Computed values

Calculations on iron cluster (n = 6) on a bare GaAs(110) substrate (best structure from the search, no reaction with the substrate) with HSE06+D3(BJ)//r2SCAN+rVV10 (remark: the same calculation in r2SCAN+rVV10 missed its lab check; a larger cell may hold a lower, longer shape; rests on an intact structure that is metastable against reacting with the surface) yield a binding energy per atom against isolated adatoms (positive if bound) of 0.57 eV and a binding energy per atom against free atoms (positive if bound) of 2.52 eV.
With rev-vdW-DF2, we obtain for a cluster of 4 ruthenium atoms on a silanized, (101)-oriented α-cristobalite SiO2 substrate with 2.4 trimethylsilyloxy and 2.4 OH groups per square nanometre (best structure from the search, no reaction with the substrate) (remark: the same calculation in r2SCAN+rVV10 missed its lab check; may include a change of the surface itself; an atom lies within the surface; rests on an intact structure that is metastable against reacting with the surface; the flat form isn't level) a binding energy per atom against isolated adatoms (positive if bound) of 2.57 eV, an energy to detach one atom as an isolated adatom of 4.05 eV and an energy to split into adsorbed clusters of 2 and 2 atoms of 4.95 eV.
With r2SCAN+rVV10, we obtain for an adsorbed Pt 5-mer on O-modified W(110) (2×1 adlayer, θ = 1/2, threefold-coordinated sites) (best structure from the search, no reaction with the substrate) (remark: this method missed its lab check; a larger cell may hold a lower, longer shape; rests on an intact structure that is metastable against reacting with the surface; the flat form may be barely stable, or a saddle; the flat form isn't level) a binding energy per atom against isolated adatoms (positive if bound) of -0.45 eV, an energy to detach one atom as an isolated adatom of -0.98 eV, an energy per atom relative to the bulk metal of 0.76 eV, a binding energy per atom against free atoms (positive if bound) of 5.35 eV and an energy to split into adsorbed clusters of 3 and 2 atoms of -2.92 eV.
With rev-vdW-DF2, we obtain for a 4-atom Co cluster on hydroxylated monoclinic HfO2(-111), with 2.3 terminal OH and 2.3 bridging OH per nm² (best structure from the search, no reaction with the substrate) (remark: the same calculation in r2SCAN+rVV10 missed its lab check) a binding energy per atom against isolated adatoms (positive if bound) of 0.76 eV, an energy per atom relative to the bulk metal of 2.01 eV, a binding energy per atom against free atoms (positive if bound) of 3.16 eV and an energy to split into adsorbed clusters of 2 and 2 atoms of 1.92 eV.
Calculations on cluster of 2 Re atoms on Rh(111) (best structure from the search, no reaction with the substrate) with RPBE (remark: the same calculation in r2SCAN+rVV10 missed its lab check) yield a binding energy per atom against isolated adatoms (positive if bound) of 0.39 eV, an energy to detach one atom as an isolated adatom of 0.78 eV, an energy per atom relative to the bulk metal of 2.06 eV and a binding energy per atom against free atoms (positive if bound) of 4.99 eV.
With HSE06+D3(BJ)//r2SCAN+rVV10, we obtain for Pt_4 cluster on 1L-MoTe2 (best structure from the search, no reaction with the substrate) (remark: the same calculation in r2SCAN+rVV10 missed its lab check) a binding energy per atom against isolated adatoms (positive if bound) of 0.41 eV, a binding energy per atom against free atoms (positive if bound) of 4.03 eV and an energy to split into adsorbed clusters of 2 and 2 atoms of 1.70 eV.
With GGA-PBEsol, we obtain for a 3-atom In cluster on bare rutile TiO2(110) (lowest form found, unreacted with the surface) (remark: the same calculation in r2SCAN+rVV10 missed its lab check; the program warned about an electronic state; depends on the slab's thickness) a binding energy per atom against isolated adatoms (positive if bound) of -0.28 eV, an energy to detach one atom as an isolated adatom of -0.45 eV and a binding energy per atom against free atoms (positive if bound) of 2.40 eV.
Calculations on silver cluster (n = 3) on a bare RuO2(110) substrate (best structure from the search, no reaction with the substrate) with RPBE (remark: the same calculation in r2SCAN+rVV10 missed its lab check; the slab's magnetism may be an artefact) yield a binding energy per atom against isolated adatoms (positive if bound) of 0.56 eV, an energy to detach one atom as an isolated adatom of 0.80 eV, an energy per atom relative to the bulk metal of 0.46 eV and a binding energy per atom against free atoms (positive if bound) of 1.56 eV.
With r2SCAN+rVV10, we obtain for niobium cluster (n = 3) on a bare TaC(100) substrate (best structure from the search, no reaction with the substrate) (remark: this method missed its lab check) a binding energy per atom against isolated adatoms (positive if bound) of 1.03 eV, an energy to detach one atom as an isolated adatom of 1.24 eV, an energy per atom relative to the bulk metal of 1.40 eV and a binding energy per atom against free atoms (positive if bound) of 5.36 eV.
Calculations on platinum cluster (n = 5) on a bare RuAl(110) substrate (best structure from the search, no reaction with the substrate) with r2SCAN+rVV10 (remark: this method missed its lab check; a larger cell may hold a lower, longer shape; the program warned about an electronic state; the slab's magnetism may be an artefact) yield a binding energy per atom against isolated adatoms (positive if bound) of 0.21 eV, an energy to detach one atom as an isolated adatom of 0.46 eV, an energy per atom relative to the bulk metal of 0.06 eV, a binding energy per atom against free atoms (positive if bound) of 6.05 eV and an energy to split into adsorbed clusters of 3 and 2 atoms of 0.57 eV.
With r2SCAN+rVV10, we obtain for manganese cluster (n = 2) on a bare InP(110) substrate (best structure from the search, no reaction with the substrate) (remark: this method missed its lab check; an atom lies within the surface; the intact adatom is only metastable; a much lower form may have been missed; rests on an intact structure that is metastable against reacting with the surface; the heaped form may be barely stable, or a saddle) a binding energy per atom against isolated adatoms (positive if bound) of 0.10 eV and an energy to detach one atom as an isolated adatom of 0.20 eV.
Calculations on supported Nb_4 on the bare CoSi2(111) surface terminated by the Si-Co-Si trilayer (best structure from the search, no reaction with the substrate) with r2SCAN+rVV10 (remark: this method missed its lab check; rests on an intact structure that is metastable against reacting with the surface; the flat form isn't level) yield a binding energy per atom against isolated adatoms (positive if bound) of -1.04 eV, an energy per atom relative to the bulk metal of 0.26 eV, a binding energy per atom against free atoms (positive if bound) of 6.50 eV and an energy to split into adsorbed clusters of 2 and 2 atoms of 0.75 eV.
With r2SCAN+rVV10, we obtain for 5-atom Sb cluster on the clean buckled-dimer Si(100)-p(2×2) surface (best structure from the search, no reaction with the substrate) (remark: this method missed its lab check; the intact adatom is only metastable) a binding energy per atom against isolated adatoms (positive if bound) of 0.42 eV and an energy to detach one atom as an isolated adatom of -0.10 eV.
With RPBE, we obtain for Mn 6-atom cluster supported on TiN(111) with a complete O layer occupying the next layer of N sites (best structure from the search, no reaction with the substrate) (remark: the same calculation in r2SCAN+rVV10 missed its lab check; a larger cell may hold a lower, longer shape; an idealized termination) a binding energy per atom against isolated adatoms (positive if bound) of -0.10 eV, an energy to detach one atom as an isolated adatom of -0.06 eV, a binding energy per atom against free atoms (positive if bound) of 1.97 eV, an energy to split into adsorbed clusters of 4 and 2 atoms of 0.27 eV and an energy to split into adsorbed clusters of 3 and 3 atoms of 0.02 eV.
With r2SCAN+rVV10, we obtain for a 2-atom Zn cluster on bare cubic TaN(100), distorted (lowest form found, unreacted with the surface) (remark: this method missed its lab check; the slab's magnetism may be an artefact; a soft, vacancy-free slab, unlike the real crystal) a binding energy per atom against isolated adatoms (positive if bound) of 0.16 eV, an energy to detach one atom as an isolated adatom of 0.31 eV, an energy per atom relative to the bulk metal of 0.72 eV and a binding energy per atom against free atoms (positive if bound) of 0.96 eV.
Calculations on cluster of 2 Pd atoms on Ir(111) (best structure from the search, no reaction with the substrate) with r2SCAN+rVV10 (remark: this method missed its lab check) yield a binding energy per atom against isolated adatoms (positive if bound) of 0.09 eV, an energy to detach one atom as an isolated adatom of 0.18 eV and a binding energy per atom against free atoms (positive if bound) of 4.10 eV.
With RPBE, we obtain for Zn_2 on β-Mo2N-structured tetragonal W2N(001), bare surface (best structure from the search, no reaction with the substrate) (remark: the same calculation in r2SCAN+rVV10 missed its lab check; the surface is metastable, as it has a lower form) a binding energy per atom against isolated adatoms (positive if bound) of -0.22 eV, an energy to detach one atom as an isolated adatom of -0.44 eV, an energy per atom relative to the bulk metal of -0.12 eV and a binding energy per atom against free atoms (positive if bound) of 0.86 eV.
Calculations on Re_3 on clean C54 TiSi2(001) (best structure from the search, no reaction with the substrate) with RPBE (remark: the same calculation in r2SCAN+rVV10 missed its lab check; rests on an intact structure that is metastable against reacting with the surface; the flat form may be barely stable, or a saddle; the thin slab distorts; the surface is metastable, as it has a lower form) yield a binding energy per atom against isolated adatoms (positive if bound) of 0.44 eV, an energy to detach one atom as an isolated adatom of 0.67 eV, an energy per atom relative to the bulk metal of 1.61 eV and a binding energy per atom against free atoms (positive if bound) of 5.44 eV.
With GGA-PBEsol, we obtain for a 5-atom Nb cluster on Pt(111) (lowest form found, unreacted with the surface) (remark: the same calculation in r2SCAN+rVV10 missed its lab check) a binding energy per atom against isolated adatoms (positive if bound) of -0.31 eV, an energy to detach one atom as an isolated adatom of -0.29 eV, an energy per atom relative to the bulk metal of 0.38 eV and an energy to split into adsorbed clusters of 3 and 2 atoms of 0.34 eV.
With r2SCAN+rVV10, we obtain for 6-atom In cluster on the clean buckled-dimer Ge(100)-p(2×2) surface (best structure from the search, no reaction with the substrate) (remark: this method missed its lab check; the flat form isn't level) a binding energy per atom against isolated adatoms (positive if bound) of 0.35 eV, an energy to detach one atom as an isolated adatom of 0.31 eV, a binding energy per atom against free atoms (positive if bound) of 2.88 eV, an energy to split into adsorbed clusters of 4 and 2 atoms of 0.03 eV and an energy to split into adsorbed clusters of 3 and 3 atoms of -0.01 eV.
With r2SCAN+rVV10, we obtain for a 4-atom Re cluster on Ti(0001) (lowest form found, unreacted with the surface) (remark: this method missed its lab check; the slab's magnetism may be an artefact) a binding energy per atom against isolated adatoms (positive if bound) of 0.55 eV, an energy to detach one atom as an isolated adatom of 1.14 eV, an energy per atom relative to the bulk metal of 1.20 eV, a binding energy per atom against free atoms (positive if bound) of 6.76 eV and an energy to split into adsorbed clusters of 2 and 2 atoms of 1.34 eV.
Calculations on a 2-atom Cu cluster on bare IrO2(110) (lowest form found, unreacted with the surface) with RPBE (remark: the same calculation in r2SCAN+rVV10 missed its lab check; may include a change of the surface itself; the thin slab distorts) yield a binding energy per atom against isolated adatoms (positive if bound) of 0.34 eV and an energy to detach one atom as an isolated adatom of 0.68 eV.
Calculations on an adsorbed Au 4-mer on O-modified Mo(110) (2×1 adlayer, θ = 1/2, threefold-coordinated sites) (best structure from the search, no reaction with the substrate) with r2SCAN+rVV10 (remark: this method missed its lab check; a larger cell may hold a lower, longer shape) yield a binding energy per atom against isolated adatoms (positive if bound) of 0.02 eV, an energy to detach one atom as an isolated adatom of -0.48 eV, an energy per atom relative to the bulk metal of 0.47 eV, a binding energy per atom against free atoms (positive if bound) of 3.35 eV and an energy to split into adsorbed clusters of 2 and 2 atoms of -0.33 eV.
With HSE06+D3(BJ)//r2SCAN+rVV10, we obtain for Bi6 adsorbed on single-layer 1T-PtSe2 (best structure from the search, no reaction with the substrate) (remark: the same calculation in r2SCAN+rVV10 missed its lab check) a binding energy per atom against isolated adatoms (positive if bound) of 1.55 eV, a binding energy per atom against free atoms (positive if bound) of 2.40 eV and an energy to split into adsorbed clusters of 4 and 2 atoms of 1.28 eV.